First-principles data

C15 HfCo2, platinum-on-cobalt substitution, 1 in 16 by r²SCAN -> density of states within about 0.4 eV of the Fermi energy 0.787 states/eV per atom